FeRhPdZn in F-43m was studied in PBEsol+SOC, where its density of states within about 0.2 eV of the Fermi level equals 0.776 states/eV per atom, its largest spin moment on one atom equals 3.162 μB and its largest orbital moment on one atom, in size equals 0.077 μB.
the Nb₄InC₂P(11-20) surface in P-6m2 (4.8 Å film) was studied in r2SCAN, where its density of states within about 0.2 eV of the Fermi level equals 0.599 states/eV per atom.